Computed values

We ran GGA-PBEsol on RuCo3La2Ge4 (P-4m2) and found that its K_0 is 123 GPa.

We ran r²SCAN on Sc2PdZn (Fm-3m) and found that its K_0 is 101 GPa.

We ran SevenNet-0 (machine-learned potential) on Sc4N2Se3 (C2/m) and found that its K_0 is 70 GPa.

When LiCsGeF6 (P312) is calculated with PET-MAD-S 1.6 (machine-learned potential), the K_0 is 29 GPa.

We ran GGA-PBEsol on NbSrNO2 (P4/mmm) and found that its K_0 is 196 GPa.

We ran GGA-PBEsol on AlRhMo2 (P4/mmm) (lattice parameters set to Mo2RhCo values) and found that its K_0 is 328 GPa.

When VAgI4 (C2) is calculated with MACE-MPA-0 (machine-learned potential), the K_0 is 4 GPa.

When Ti2NbAl (P4/mmm) (on the lattice of Ti2MoAl) is calculated with GGA-PBEsol, the K_0 is 153 GPa.

We ran r²SCAN on SrO (P63/mmc) (remark: doubtful) and found that its K_0 is 75 GPa. In the lab, SrO (Fm-3m) shows a bulk modulus of 89 GPa.

We ran GGA-PBEsol on Bi2Ti2MgHf (I4mm) and found that its K_0 is 78 GPa.

When Pb6Ir7Y4 (Im-3m) (lattice parameters set to Y4Ir7Ge6 values) is calculated with r²SCAN, the K_0 is 309 GPa.

We ran SevenNet-0 (machine-learned potential) on Au5Co4 (I4/mmm) and found that its K_0 is 112 GPa.

We ran PBEsol+D3(BJ) on MgCdSe2 (P-4m2) and found that its K_0 is 53 GPa.

We ran MACE-MPA-0+D3(BJ) (machine-learned potential) on GeBiTe3 (P-31m) and found that its K_0 is 33 GPa.

When LiCoBa2N (P4/mmm) is calculated with PET-OMat-S (machine-learned potential), the K_0 is 48 GPa.

When Al7N3P3As (Imm2) is calculated with PET-OMAD-S (machine-learned potential), the K_0 is 114 GPa.

When Ni2Rh5Ti (I4/mmm) is calculated with PET-OMat-S (machine-learned potential), the K_0 is 214 GPa.

We ran r²SCAN on Be3CdS3Se (Pmm2) and found that its K_0 is 83 GPa.

We ran r²SCAN on LuSb2O4Cl (P4/mmm) and found that its K_0 is 87 GPa.

When InZnBa (C2/m) is calculated with PET-OMAD-S (machine-learned potential), the K_0 is 32 GPa.

We ran GGA-PBEsol on Cu3NbSeTe3 (R3m) and found that its K_0 is 38 GPa.

We ran SevenNet-0 (machine-learned potential) on In3Se3S (R-3m) and found that its K_0 is 49 GPa.

When AlGa5P2As4 (Pmm2) is calculated with GGA-PBEsol, the K_0 is 75 GPa.

We ran MACE-MPA-0 (machine-learned potential) on Pb2Al4CoGd2 (I4/mmm) and found that its K_0 is 76 GPa.